Simulation summary

compound, space group, case, theory, computed minimum direct band gap [eV]
indium disilicate (In2Si2O7), #12, +1.5% (100) biaxial strain, PBE+D3(BJ), 2.446